{"compound": "hexagonal GaN", "system": "complex of a Ga vacancy and Ga-site Si (V_Ga–Si_Ga), minimum-energy configuration at every charge state", "method": "DD-r²SCAN", "remark": "not checked against measurements", "lowest diagonal component of the elastic dipole tensor in its principal axes, for charge state -1 and a Fermi level at the valence band edge (positive if it swells the crystal) [eV]": -6.3, "intermediate principal value of the force dipole tensor (elastic dipole, positive for dilation of the crystal) in the -1 charge state, EF at the valence band top [eV]": -2.8, "P1 in the -1 charge state for EF = Ev (elastic dipole principal values ordered P1 ≥ P2 ≥ P3, positive for dilatation of the crystal) [eV]": -1.5}
{"compound": "zircon-type ZrSiO4", "system": "complex of a Zr vacancy and O-site F (V_Zr–F_O), minimum-energy configuration at every charge state", "method": "DD-r²SCAN", "remark": "not checked against measurements", "lowest diagonal component of the elastic dipole tensor in its principal axes, for charge state -1 and a Fermi level at the valence band edge (positive if it swells the crystal) [eV]": -2.3, "intermediate principal value of the force dipole tensor (elastic dipole, positive for dilation of the crystal) in the -1 charge state, EF at the valence band top [eV]": 8.6, "P1 in the -1 charge state for EF = Ev (elastic dipole principal values ordered P1 ≥ P2 ≥ P3, positive for dilatation of the crystal) [eV]": 15.2}
{"compound": "quartz (SiO2)", "space_group": "No. 154", "system": "complex of O-site S and Si-site B (S_O–B_Si), minimum-energy configuration at every charge state", "method": "HSE", "remark": "not checked against measurements", "lowest diagonal component of the elastic dipole tensor in its principal axes, for charge state -1 and a Fermi level at the valence band edge (positive if it swells the crystal) [eV]": -3.8, "intermediate principal value of the force dipole tensor (elastic dipole, positive for dilation of the crystal) in the -1 charge state, EF at the valence band top [eV]": -1.5, "P1 in the -1 charge state for EF = Ev (elastic dipole principal values ordered P1 ≥ P2 ≥ P3, positive for dilatation of the crystal) [eV]": 8.1}
{"compound": "wurtzite BeO", "space_group": "No. 186", "system": "beryllium divacancy (V_Be–V_Be), minimum-energy configuration at every charge state", "method": "HSE", "remark": "the spin is unsure; not checked against measurements", "lowest diagonal component of the elastic dipole tensor in its principal axes, for charge state -1 and a Fermi level at the valence band edge (positive if it swells the crystal) [eV]": 2.9, "intermediate principal value of the force dipole tensor (elastic dipole, positive for dilation of the crystal) in the -1 charge state, EF at the valence band top [eV]": 9.6, "P1 in the -1 charge state for EF = Ev (elastic dipole principal values ordered P1 ≥ P2 ≥ P3, positive for dilatation of the crystal) [eV]": 10.5}
{"compound": "wurtzite AlN", "system": "complex of Al-site Ge and Al-site Ca (Ge_Al–Ca_Al), minimum-energy configuration at every charge state", "method": "r²SCAN", "remark": "not checked against measurements", "lowest diagonal component of the elastic dipole tensor in its principal axes, for charge state +1 and a Fermi level at the valence band edge (positive if it swells the crystal) [eV]": 13.7, "intermediate principal value of the force dipole tensor (elastic dipole, positive for dilation of the crystal) in the +1 charge state, EF at the valence band top [eV]": 15.1, "P1 in the +1 charge state for EF = Ev (elastic dipole principal values ordered P1 ≥ P2 ≥ P3, positive for dilatation of the crystal) [eV]": 20.3}
{"compound": "4H-SiC", "system": "Si-site Nb (Nb_Si), minimum-energy configuration at every charge state", "method": "DD-r²SCAN", "remark": "not checked against measurements", "minimum principal component of the elastic dipole tensor for q = 0 (positive = expansive) [eV]": 7.3, "second-largest principal component of the elastic dipole tensor for charge state 0 (positive if the defect expands the lattice) [eV]": 13.6, "largest principal value of the elastic dipole tensor in charge state 0 (positive for lattice expansion) [eV]": 17.2}
{"compound": "tetragonal HfSiO4", "space_group": "No. 141", "system": "complex of a H interstitial defect and Hf-site La (H_i–La_Hf), minimum-energy configuration at every charge state", "method": "DD-r²SCAN", "remark": "not checked against measurements", "minimum principal component of the elastic dipole tensor for q = 0 (positive = expansive) [eV]": 25.8, "second-largest principal component of the elastic dipole tensor for charge state 0 (positive if the defect expands the lattice) [eV]": 28.7, "largest principal value of the elastic dipole tensor in charge state 0 (positive for lattice expansion) [eV]": 33.8}
{"compound": "CaF2", "space_group": "Fm-3m", "system": "Zn on Ca's site next to a vacancy of Ca, in the lowest form on its migration path", "method": "GGA-PBEsol", "remark": "a rival form or path lies close; not checked against measurements", "lowest diagonal component of the elastic dipole tensor in its principal axes, for charge state -2 and a Fermi level at the valence band edge (positive if it swells the crystal) [eV]": 4.2, "intermediate principal value of the force dipole tensor (elastic dipole, positive for dilation of the crystal) in the -2 charge state, EF at the valence band top [eV]": 5.7, "P1 in the -2 charge state for EF = Ev (elastic dipole principal values ordered P1 ≥ P2 ≥ P3, positive for dilatation of the crystal) [eV]": 7.7}
{"compound": "β-Si3N4", "system": "complex of Si-site P and Si-site Hf (P_Si–Hf_Si), minimum-energy configuration at every charge state", "method": "r²SCAN", "remark": "not checked against measurements", "lowest diagonal component of the elastic dipole tensor in its principal axes, for charge state -1 and a Fermi level at the valence band edge (positive if it swells the crystal) [eV]": 3.8, "intermediate principal value of the force dipole tensor (elastic dipole, positive for dilation of the crystal) in the -1 charge state, EF at the valence band top [eV]": 17.5, "P1 in the -1 charge state for EF = Ev (elastic dipole principal values ordered P1 ≥ P2 ≥ P3, positive for dilatation of the crystal) [eV]": 39.5}
{"compound": "monoclinic HfO2", "space_group": "No. 14", "system": "complex of an O vacancy and Hf-site In (V_O–In_Hf), minimum-energy configuration at every charge state", "method": "DD-r²SCAN", "remark": "not checked against measurements", "lowest diagonal component of the elastic dipole tensor in its principal axes, for charge state +1 and a Fermi level at the valence band edge (positive if it swells the crystal) [eV]": -2.5, "intermediate principal value of the force dipole tensor (elastic dipole, positive for dilation of the crystal) in the +1 charge state, EF at the valence band top [eV]": 2.6, "P1 in the +1 charge state for EF = Ev (elastic dipole principal values ordered P1 ≥ P2 ≥ P3, positive for dilatation of the crystal) [eV]": 5.1}
{"compound": "zinc-blende ZnSe", "space_group": "F-43m", "system": "Cl on Se's site next to a vacancy of Zn, in its lowest form at each charge", "method": "r²SCAN", "remark": "not checked against measurements", "lowest diagonal component of the elastic dipole tensor in its principal axes, for charge state -1 and a Fermi level at the valence band edge (positive if it swells the crystal) [eV]": -5.0, "intermediate principal value of the force dipole tensor (elastic dipole, positive for dilation of the crystal) in the -1 charge state, EF at the valence band top [eV]": -5.0, "P1 in the -1 charge state for EF = Ev (elastic dipole principal values ordered P1 ≥ P2 ≥ P3, positive for dilatation of the crystal) [eV]": -4.1}
{"compound": "diamond-cubic Ge", "space_group": "Fd-3m", "system": "Mo on Ge's site, in its lowest form at each charge", "method": "r²SCAN", "remark": "the spin is unsure", "lowest diagonal component of the elastic dipole tensor in its principal axes, for charge state -1 and a Fermi level at the valence band edge (positive if it swells the crystal) [eV]": 1.3, "intermediate principal value of the force dipole tensor (elastic dipole, positive for dilation of the crystal) in the -1 charge state, EF at the valence band top [eV]": 1.3, "P1 in the -1 charge state for EF = Ev (elastic dipole principal values ordered P1 ≥ P2 ≥ P3, positive for dilatation of the crystal) [eV]": 2.9}
{"compound": "monoclinic ZrO2", "space_group": "P21/c", "system": "Ga on Zr's site next to interstitial F, in its lowest form at each charge", "method": "r²SCAN", "remark": "not checked against measurements", "minimum principal component of the elastic dipole tensor for q = 0 (positive = expansive) [eV]": -8.9, "second-largest principal component of the elastic dipole tensor for charge state 0 (positive if the defect expands the lattice) [eV]": 3.8, "largest principal value of the elastic dipole tensor in charge state 0 (positive for lattice expansion) [eV]": 12.4}
{"compound": "periclase (MgO)", "system": "complex of Mg-site Sc and Mg-site Ga (Sc_Mg–Ga_Mg), minimum-energy configuration at every charge state", "method": "r²SCAN", "remark": "the supercell may bias an open shell's anisotropy; not checked against measurements", "lowest diagonal component of the elastic dipole tensor in its principal axes, for charge state -1 and a Fermi level at the valence band edge (positive if it swells the crystal) [eV]": 14.5, "intermediate principal value of the force dipole tensor (elastic dipole, positive for dilation of the crystal) in the -1 charge state, EF at the valence band top [eV]": 21.4, "P1 in the -1 charge state for EF = Ev (elastic dipole principal values ordered P1 ≥ P2 ≥ P3, positive for dilatation of the crystal) [eV]": 22.9}
{"compound": "rhombohedral LaAlO3", "system": "Be interstitial defect (Be_i), at the lowest point of the migration energy curve", "method": "HSE", "remark": "rough, as the host's stress is far from linear; a rival form or path lies close; not checked against measurements", "lowest diagonal component of the elastic dipole tensor in its principal axes, for charge state +2 and a Fermi level at the valence band edge (positive if it swells the crystal) [eV]": 1.5, "intermediate principal value of the force dipole tensor (elastic dipole, positive for dilation of the crystal) in the +2 charge state, EF at the valence band top [eV]": 8.6, "P1 in the +2 charge state for EF = Ev (elastic dipole principal values ordered P1 ≥ P2 ≥ P3, positive for dilatation of the crystal) [eV]": 32.6}
{"compound": "zinc blende AlAs", "space_group": "No. 216", "system": "Al-site Ni (Ni_Al), minimum-energy configuration at every charge state", "method": "DD-r²SCAN", "remark": "not checked against measurements", "lowest diagonal component of the elastic dipole tensor in its principal axes, for charge state -2 and a Fermi level at the valence band edge (positive if it swells the crystal) [eV]": -2.6, "intermediate principal value of the force dipole tensor (elastic dipole, positive for dilation of the crystal) in the -2 charge state, EF at the valence band top [eV]": -0.2, "P1 in the -2 charge state for EF = Ev (elastic dipole principal values ordered P1 ≥ P2 ≥ P3, positive for dilatation of the crystal) [eV]": -0.2}
{"compound": "CuAu-I ordered InGaAs2", "space_group": "P-4m2", "system": "Mo on Ga's site, an ordered alloy, in its lowest form at each charge", "method": "DD-r²SCAN", "remark": "not checked against measurements", "lowest diagonal component of the elastic dipole tensor in its principal axes, for charge state +1 and a Fermi level at the valence band edge (positive if it swells the crystal) [eV]": -0.2, "intermediate principal value of the force dipole tensor (elastic dipole, positive for dilation of the crystal) in the +1 charge state, EF at the valence band top [eV]": 3.0, "P1 in the +1 charge state for EF = Ev (elastic dipole principal values ordered P1 ≥ P2 ≥ P3, positive for dilatation of the crystal) [eV]": 3.0}
{"compound": "c-In2O3", "system": "complex of In-site W and In-site Mg (W_In–Mg_In), minimum-energy configuration at every charge state", "method": "r²SCAN", "remark": "not checked against measurements", "lowest diagonal component of the elastic dipole tensor in its principal axes, for charge state +2 and a Fermi level at the valence band edge (positive if it swells the crystal) [eV]": -6.8, "intermediate principal value of the force dipole tensor (elastic dipole, positive for dilation of the crystal) in the +2 charge state, EF at the valence band top [eV]": -6.4, "P1 in the +2 charge state for EF = Ev (elastic dipole principal values ordered P1 ≥ P2 ≥ P3, positive for dilatation of the crystal) [eV]": -5.4}
{"compound": "diamond cubic Si", "space_group": "Fd-3m", "system": "Au on Si's site next to interstitial Na, in its lowest form at each charge", "method": "DD-r²SCAN", "remark": "the spin is unsure", "minimum principal component of the elastic dipole tensor for q = 0 (positive = expansive) [eV]": 0.5, "second-largest principal component of the elastic dipole tensor for charge state 0 (positive if the defect expands the lattice) [eV]": 14.1, "largest principal value of the elastic dipole tensor in charge state 0 (positive for lattice expansion) [eV]": 15.1}
{"compound": "wurtzite ZnO", "space_group": "No. 186", "system": "complex of O-site N and Zn-site Li (N_O–Li_Zn), minimum-energy configuration at every charge state", "method": "DD-r²SCAN", "remark": "not checked against measurements", "lowest diagonal component of the elastic dipole tensor in its principal axes, for charge state -1 and a Fermi level at the valence band edge (positive if it swells the crystal) [eV]": -1.6, "intermediate principal value of the force dipole tensor (elastic dipole, positive for dilation of the crystal) in the -1 charge state, EF at the valence band top [eV]": -0.3, "P1 in the -1 charge state for EF = Ev (elastic dipole principal values ordered P1 ≥ P2 ≥ P3, positive for dilatation of the crystal) [eV]": -0.3}
{"compound": "cubic Y2O3", "space_group": "No. 206", "system": "complex of Y-site Hf and Y-site Ge (Hf_Y–Ge_Y), minimum-energy configuration at every charge state", "method": "HSE", "remark": "not checked against measurements", "lowest diagonal component of the elastic dipole tensor in its principal axes, for charge state -2 and a Fermi level at the valence band edge (positive if it swells the crystal) [eV]": -1.8, "intermediate principal value of the force dipole tensor (elastic dipole, positive for dilation of the crystal) in the -2 charge state, EF at the valence band top [eV]": 7.5, "P1 in the -2 charge state for EF = Ev (elastic dipole principal values ordered P1 ≥ P2 ≥ P3, positive for dilatation of the crystal) [eV]": 8.7}
{"compound": "zinc blende InP", "space_group": "No. 216", "system": "complex of P-site S and In-site Be (S_P–Be_In), minimum-energy configuration at every charge state", "method": "DD-r²SCAN", "minimum principal component of the elastic dipole tensor for q = 0 (positive = expansive) [eV]": -10.7, "second-largest principal component of the elastic dipole tensor for charge state 0 (positive if the defect expands the lattice) [eV]": -10.7, "largest principal value of the elastic dipole tensor in charge state 0 (positive for lattice expansion) [eV]": -9.5}
{"compound": "rutile GeO2", "system": "complex of Ge-site Sb and Ge-site As (Sb_Ge–As_Ge), minimum-energy configuration at every charge state", "method": "HSE", "remark": "the pair may not be bound; not checked against measurements", "lowest diagonal component of the elastic dipole tensor in its principal axes, for charge state +2 and a Fermi level at the valence band edge (positive if it swells the crystal) [eV]": 7.0, "intermediate principal value of the force dipole tensor (elastic dipole, positive for dilation of the crystal) in the +2 charge state, EF at the valence band top [eV]": 11.9, "P1 in the +2 charge state for EF = Ev (elastic dipole principal values ordered P1 ≥ P2 ≥ P3, positive for dilatation of the crystal) [eV]": 12.4}
{"compound": "β-Ga2O3", "space_group": "C2/m", "system": "Ti on Ga's site next to Zn on Ga's site, in its lowest form at each charge", "method": "HSE", "remark": "the supercell may bias an open shell's anisotropy; not checked against measurements", "lowest diagonal component of the elastic dipole tensor in its principal axes, for charge state +1 and a Fermi level at the valence band edge (positive if it swells the crystal) [eV]": 2.7, "intermediate principal value of the force dipole tensor (elastic dipole, positive for dilation of the crystal) in the +1 charge state, EF at the valence band top [eV]": 5.8, "P1 in the +1 charge state for EF = Ev (elastic dipole principal values ordered P1 ≥ P2 ≥ P3, positive for dilatation of the crystal) [eV]": 7.9}
{"compound": "rutile SnO2", "space_group": "P42/mnm", "system": "Ta on Sn's site next to Zn on Sn's site, in its lowest form at each charge", "method": "HSEsol", "remark": "not checked against measurements", "lowest diagonal component of the elastic dipole tensor in its principal axes, for charge state -1 and a Fermi level at the valence band edge (positive if it swells the crystal) [eV]": -3.2, "intermediate principal value of the force dipole tensor (elastic dipole, positive for dilation of the crystal) in the -1 charge state, EF at the valence band top [eV]": -2.0, "P1 in the -1 charge state for EF = Ev (elastic dipole principal values ordered P1 ≥ P2 ≥ P3, positive for dilatation of the crystal) [eV]": 1.8}
{"compound": "Cu2O", "space_group": "Pn-3m", "system": "Cl on O's site next to Zn on Cu's site, in its lowest form at each charge", "method": "DD-r²SCAN", "remark": "not checked against measurements", "minimum principal component of the elastic dipole tensor for q = 0 (positive = expansive) [eV]": -0.4, "second-largest principal component of the elastic dipole tensor for charge state 0 (positive if the defect expands the lattice) [eV]": 3.2, "largest principal value of the elastic dipole tensor in charge state 0 (positive for lattice expansion) [eV]": 7.3}
{"compound": "sapphire (Al2O3)", "system": "complex of Al-site Si and Al-site C (Si_Al–C_Al), minimum-energy configuration at every charge state", "method": "DD-r²SCAN", "remark": "not checked against measurements", "lowest diagonal component of the elastic dipole tensor in its principal axes, for charge state +2 and a Fermi level at the valence band edge (positive if it swells the crystal) [eV]": -13.6, "intermediate principal value of the force dipole tensor (elastic dipole, positive for dilation of the crystal) in the +2 charge state, EF at the valence band top [eV]": -13.6, "P1 in the +2 charge state for EF = Ev (elastic dipole principal values ordered P1 ≥ P2 ≥ P3, positive for dilatation of the crystal) [eV]": 17.1}
{"compound": "cubic diamond (C)", "system": "complex of a S substitutional and a S substitutional (S_C–S_C), minimum-energy configuration at every charge state", "method": "DD-r²SCAN", "lowest diagonal component of the elastic dipole tensor in its principal axes, for charge state +2 and a Fermi level at the valence band edge (positive if it swells the crystal) [eV]": 48.0, "intermediate principal value of the force dipole tensor (elastic dipole, positive for dilation of the crystal) in the +2 charge state, EF at the valence band top [eV]": 48.0, "P1 in the +2 charge state for EF = Ev (elastic dipole principal values ordered P1 ≥ P2 ≥ P3, positive for dilatation of the crystal) [eV]": 58.5}
{"compound": "HfZrO4", "space_group": "No. 7", "system": "complex of Hf-site W and Zr-site La (W_Hf–La_Zr), ordered alloy, lowest-energy configuration for each charge state", "method": "r²SCAN", "remark": "the supercell may bias an open shell's anisotropy; not checked against measurements", "lowest diagonal component of the elastic dipole tensor in its principal axes, for charge state -1 and a Fermi level at the valence band edge (positive if it swells the crystal) [eV]": 10.3, "intermediate principal value of the force dipole tensor (elastic dipole, positive for dilation of the crystal) in the -1 charge state, EF at the valence band top [eV]": 15.2, "P1 in the -1 charge state for EF = Ev (elastic dipole principal values ordered P1 ≥ P2 ≥ P3, positive for dilatation of the crystal) [eV]": 21.7}
{"compound": "sphalerite ZnTe", "system": "tellurium divacancy (V_Te–V_Te), minimum-energy configuration at every charge state", "method": "HSE", "remark": "not checked against measurements", "minimum principal component of the elastic dipole tensor for q = 0 (positive = expansive) [eV]": -10.1, "second-largest principal component of the elastic dipole tensor for charge state 0 (positive if the defect expands the lattice) [eV]": -6.4, "largest principal value of the elastic dipole tensor in charge state 0 (positive for lattice expansion) [eV]": -2.6}
{"compound": "bcc Nb", "system": "complex of the vacancy and a vanadium substitutional, at the lowest point of the migration energy curve", "method": "RPBE", "remark": "the same calculation in PBEsol missed its lab check", "algebraically smallest eigenvalue of Pij, the elastic dipole tensor (positive if the crystal expands) [eV]": -13.0, "median of the three elastic dipole tensor eigenvalues (positive when the crystal tends to expand) [eV]": -13.0, "largest principal value of the elastic dipole tensor (positive for lattice expansion) [eV]": -11.8}
{"compound": "rock salt TaC", "space_group": "No. 225", "system": "Ta-site Be (Be_Ta)", "method": "GGA-PBEsol", "remark": "not checked against measurements", "algebraically smallest eigenvalue of Pij, the elastic dipole tensor (positive if the crystal expands) [eV]": -7.6, "median of the three elastic dipole tensor eigenvalues (positive when the crystal tends to expand) [eV]": -7.6, "largest principal value of the elastic dipole tensor (positive for lattice expansion) [eV]": -4.6}